{"compound": "zirconium nitride", "space_group": "Fm-3m, #225", "system": "Sc impurity, rich limits from the elemental reference phases or the onset of spontaneous vacancy formation, neglecting secondary compound phases", "method": "optB86b-vdW on r2SCAN geometries", "remark": "the same calculation in r2SCAN missed its lab check", "equilibrium activation energy Q for diffusion via Zr vacancies in the Zr-rich limit, measured from its lowest-energy site [eV]": 7.27, "N-rich equilibrium activation enthalpy of diffusion via V_Zr, with its most stable site as the zero of energy [eV]": 4.45}